First-principles data

compound	symmetry	system	theory	remark	result
β-Si3N4(0001) with 6.0 NH2 and 6.0 NH per nm²	-	reaction N-SiH3* + NH3 + NH3 → N-SiH2(NH2)* + H2 + NH3 (co-reactant's ligand exchange; following N-H* + SiH3(NiPr2) → N-SiH3* + HNiPr2; the grafted Si is bonded to one NH of the surface), 1.50 nm² cell	HSE06-D3(BJ)//r²SCAN+rVV10	not checked against measurements	energy of co-adsorbing both molecules ahead of reaction (negative when bound) -0.71 eV; overall reaction energy, from separated reactants to separated products -0.42 eV; reaction energy from separated reactants to adsorbed products, before desorption -0.87 eV; energy cost of releasing both volatile products from the surface into the gas phase 0.45 eV
HfO2/Ge(001) interface	-	model's 72 Ge atoms bonded to four Ge in the Ge in a stack	PBEsol on HSE06 geometries	atoms' shifts narrowly missed their lab check; one small model of the interface	average initial-state Ge 2p core-level shift relative to the mean binding energy inside the germanium -0.03 eV; min. initial-state Ge 2p CLS (vs. Ge interior average) -0.24 eV; max. initial-state Ge 2p BE shift (vs. mean BE in the Ge interior) 0.21 eV
a-InGaZnO4 (low density, 4.75 g/cc)	-	Ga atom (bonded to 4 O; 3.95 Å from the defect) at an O vacancy holding one H (charge -1; as H on metal; the missing O was bonded to 3 In; nearest metals In at 2.0 Å, In at 2.2 Å, In at 2.3 Å, Ga at 3.2 Å and Zn at 3.6 Å)	HSE06 on r²SCAN geometries	such values missed their lab check; a learned potential made the glass; it may ionize in a larger cell; metals trap two of the electrons, and in HSE06 such forms are almost never as stable as charge +1	⁷¹Ga QCC (C_Q) -8.3 MHz
hydroxylated β-Ga2O3(010) surface with 5.8 terminal and 5.8 bridging OH groups per nm²	-	surface Ga atom (bonded to 6 O; 3.2 Å below the surface's top heavy atom; one of 4 alike)	PBEsol ΔSCF on r²SCAN+rVV10 geometries	its lab check passed, but had no case like this	ΔEB(Ga 2p3/2) relative to the substrate line 0.01 eV
atomic Cl adsorbed on bare Au(111)	-	coverage 0.86 per nm²	rev-vdW-DF2	the same calculation in r2SCAN+rVV10 missed its lab check; the real surface's reconstruction is left out	adsorption energy (negative if bound) -2.57 eV; ΔE_ads relative to ½ Cl2(g) -1.15 eV
6-atom Ru cluster on the bare MgO(100) surface	-	without surface reaction	HSE06+D3(BJ)//r²SCAN+rVV10	the same calculation in r2SCAN+rVV10 missed its lab check; the program warned about an electronic state; the flat form isn't level	energy of the heaped or upright form less the flat-lying form -1.85 eV
gaseous CH2CHCHCHCCH	-	partial pressure 10 Pa in 100 Pa of N2	unimolecular rate theory on r²SCAN-D4//PBE0-D3(BJ)	the same calculation in ωB97M-V missed its lab check on main-group rates; faster routes may be missing	log₁₀ k_uni,tot (s⁻¹), upper bound for one-step decomposition at T = 100 °C -34.8; log₁₀ k_uni,tot (s⁻¹), upper bound for one-step decomposition at T = 200 °C -23.9; log₁₀ k_uni,tot (s⁻¹), upper bound for one-step decomposition at T = 300 °C -16.7; log₁₀ k_uni,tot (s⁻¹), upper bound for one-step decomposition at T = 400 °C -11.6; temperature at which the upper bound on the total single-step unimolecular decomposition rate constant reaches 0.01 s⁻¹ 730 °C
gas-phase reaction La(iBu)Cl2 → LaCl2 + iBu	-	-	PBE0-D3(BJ)	-	La-C bond length to the leaving ligand in the reactant 2.412 Å; sum of Wiberg-Mayer bond orders to the leaving ligand 0.84; relaxed stretching force constant of the bond being broken 137 N/m; atoms-in-molecules (AIM) charge on the leaving ligand in the reactant -0.52 e; vertical electronic dissociation energy (unrelaxed fragments) 314 kJ/mol
SiO2/Si(111) interface	-	Si atom (bonded to 1 H at 1.53 Å, 1 O at 1.72 Å and 3 Si at 2.33 to 2.50 Å; bonded to the added H; 0.4 Å into the Si from the interface) at interstitial H (charge -1; 0.5 Å into the amorphous SiO2 from the interface) in a stack	PBEsol ΔSCF on HSE06 geometries	atoms' shifts narrowly missed their lab check; one small model of the interface; the frozen core made Si's shifts 12% too large in test molecules	Si 2p CLS vs. the average BE inside defect-free Si -0.02 eV; Si 2p binding energy shift due to initial-state effects, relative to the line averaged over the silicon interior before the defect is introduced -0.36 eV; total minus initial-state Si 2p binding energy shift, both relative to the interior average of the defect-free Si 0.34 eV
α-cristobalite SiO2(101) with 4.9 single silanols per nm², after adsorbing 2.5 HF per nm²	-	1.63 nm² cell	HSE06//r²SCAN+rVV10	-	shift of the vacuum level from the unmodified surface, relative to the potential deep in the slab 0.55 eV
reaction Ti(CH3)2Cp2* → Ti(CH3)Cp2* + CH3* on Si-terminated C54-TiSi2(111) precovered with 8.8 Si per nm²	-	periodic surface cell of 1.82 square nanometres	harmonic transition-state theory on RPBE//rev-vdW-DF2	a pose with a barely broken bond is lower; an adsorbed state may be short-lived; the search may have missed a lower arrangement of the layer; may be too fast, as any rise to the separated fragments isn't counted; the reactant is unbound in this method, so this means little	200 °C forward rate constant, log10(k/s⁻¹) 11.2; 300 °C forward rate constant, log10(k/s⁻¹) 11.3; 400 °C forward rate constant, log10(k/s⁻¹) 11.4
amorphous In-Ga-Zn oxide (In:Ga:Zn = 3:1:2)	-	O atom (bonded to 4 In at 2.15 to 2.34 Å), defect-free, quenched sample 7	HSE06 on r²SCAN geometries	such values missed their lab check; a learned potential made the glass	electric quadrupole coupling constant C_Q of the O-17 nucleus -1.71 MHz
an O vacancy with added H near the interface of amorphous Al2O3 on bixbyite In2O3(001)	-	7.3 Å into the bixbyite In2O3 from interface 1	HSE06	one site in one model; not checked against measurements	E_bind of H (isolated-atom reference, positive = stable against loss of the atom), same charge +1 with and without the atom 2.87 eV; E_bind(H) (isolated-atom reference, exothermic positive, EF = E_CBM of bixbyite In2O3) 2.81 eV
polar orthorhombic HfO2 (space group 29) with cation-site Y at 6.25% and compensating O vacancies on 1.56% of the O sublattice	-	single-domain (111) epitaxial film at -2% in-plane biaxial strain, single Hf30Y2O63 SQS, 1 ∥ long axis, 3 ∥ polarization defined relative to the fluorite phase	r²SCAN+rVV10	not checked against measurements	clamped-film piezoelectric coefficient d33,f along the film normal -2.88 pm/V
PtGa	P213	-	r²SCAN + Boltzmann transport with electron-phonon scattering	this method missed its lab check on Hall coefficients for a constant mean free path	normal Hall coefficient at 295 K (low field, negative for n-type conduction) 3.88 ×10⁻¹⁰ m³/C; phonon-limited Hall mobility μH at 295 K 14 cm²/(V s)
amorphous SiO2 with one OH group to six Si (modelled as Si36O75H6)	-	reaction Si-O + HF → Si-F + H-O of one molecule with one Si-O bond, at one 1.62 Å bond picked as typical, with the attacked Si bonded to 4 O, and the leaving O to 2 Si at an angle of 142° to the bond	r²SCAN+rVV10	not checked against measurements; the glass is a bond-switching model	energy of the unreacted molecule adjacent to the bond vs. the isolated molecule and guest-free glass -0.62 eV
bixbyite indium sesquioxide	Ia-3	Fe_In, S6-symmetric In site, charge +2, 3 unpaired electrons, no free-carrier scattering, 1e20 defects/cm³	r²SCAN + T-matrix and Boltzmann transport	this method missed its lab check on dopants that give free carriers; the defect's scattering is probably a little low; leaves out scattering by the defect's spin or reorientation; the change in the bonds probably reaches beyond the atoms calculated	lattice thermal conductivity κL at room temperature including only the force-constant perturbation of the defect 12.1 W m⁻¹ K⁻¹
the reaction SiI2* → SiI* + I* on Si-terminated TaSi2(10-12)	-	-	optB88-vdW//rev-vdW-DF2	not checked against measurements; the surface itself rearranges	reaction energy for separately adsorbed reactants and products -0.92 eV
a-In–Ga–Zn–O with cation ratio In:Ga:Zn = 1:1:2	-	O atom (bonded to 1 In, 1 Ga and 1 Zn; 3.02 Å from the defect) at interstitial H (charge -1; as H on metal; nearest metals Zn at 1.7 Å, In at 1.9 Å, Ga at 2.9 Å, Zn at 3.4 Å and Zn at 3.5 Å)	r²SCAN	not checked against measurements; a learned potential made the glass; usually not the lowest form at this charge; without the cell's charged background, about 0.2 eV higher per unit of positive charge; with the core hole its sign may differ	initial-state contribution to the O 1s binding energy shift from the average over O atoms in the defect-free film -0.13 eV; O 1s binding energy shift in the initial-state approximation, relative to the same atom without the defect 0.12 eV
free-standing (101) slab of polar orthorhombic (Pca21) ZrO2 with 8 cation layers	-	polarized along c, with F⁻ adsorbates on the positive surface and fluorine substituted for oxygen on the negative, each at a coverage of 2 per 37 Å²	r²SCAN on r²SCAN+rVV10 geometries	not checked against measurements; includes the effect of the field from its faces' net charge	surface excess energy per unit area, averaged over the top and bottom surfaces and referenced to the crystal and free HF and H2O at 0 K 0.552 J/m2; ΔE vs. bulk m-phase (P21/c) and free HF and H2O at 0 K 209.8 meV per cation; energy change ΔE on adding charges to the faces of the bare film by uptake of HF and loss of H2O (per pair, negative when favoured) -3.122 eV
reactant complex of the gas-phase protolysis MoO2Br2 + (CH3)3CNH2 → MoO2((CH3)3CNH)Br + HBr	-	spin multiplicity 1	ωB97X-D3(BJ)	-	H–Br distance (bond formed in the reaction) 2.60 Å; H-Br Mayer bond order (bond formed by the reaction) 0.02
Si(100)-2×1 with each dimer capped by one NH2 and one H and all NH2 aligned along one side of the row	-	etch step (*Si)2(*SiH)Si(NH2) + H2O(g) + H2O(g) → (*Si)(*SiH)Si(NH2)(OH) + *SiH + H2O(g) (H2O breaking the Si-Si back bond, with a second H2O as the proton's relay), lateral cell size: 1.18 nm²	r²SCAN+rVV10	-	lower bound on the magnitude of the TS imaginary frequency 611 cm⁻¹
one Mg atom on free-standing monolayer 1H-MoSe2 with two Se vacancies, one in each face and as close as they can be	-	where it lands, in a periodic sheet of 79 atoms	HSE06+rVV10 on r²SCAN+rVV10 geometries	-	highest occupied eigenvalue aligned to the electrostatic vacuum potential on the atom's side -5.05 eV; lowest unoccupied level relative to vacuum on the atom side -3.91 eV
reaction MoCl4* + SiH3* → MoCl3* + SiH3Cl* on the Si-terminated tetragonal MoSi2(112) surface	-	-	harmonic transition-state theory on r²SCAN+rVV10//rev-vdW-DF2	the same calculation in rev-vdW-DF2 missed its lab check on barriers; further bonds break past the saddle	base-10 logarithm of the per-site forward rate constant in s⁻¹ at 200 °C and unit coverages 3.9; base-10 logarithm of the per-site forward rate constant in s⁻¹ at 300 °C and unit coverages 5.1; base-10 logarithm of the per-site forward rate constant in s⁻¹ at 400 °C and unit coverages 6.0; log10 of the backward rate constant in site⁻¹ s⁻¹ at 300 °C and unit coverages -2.4